Simulation summary

## H-terminated Si(100)-(2×1) (one H per dimer atom) after addition of 3.4 HF per nm², recoil ejection of SiF3 from the surface, SiF3 with 1 Si-Si bond to the surface given 4.776 eV of translational energy straight out along the normal, its Si starting 1.08 Å under the highest atom, single run in a 1.18 nm² cell at 0 K
r2SCAN molecular dynamics results
rise of the SiF3 (at 16.3 fs): 0.52 Å
rise of the SiF3 (at 34.3 fs): 1.02 Å
rise of the SiF3 (at 55.3 fs): 1.51 Å
rise of the SiF3 (at 85.3 fs): 2.02 Å
rise of the SiF3 (at 134.8 fs): 2.50 Å